First-principles data

At the DFT-r2SCAN level, V7Co6 (#166) shows a DOS within ~0.4 eV of EF of 1.121 states/eV per atom.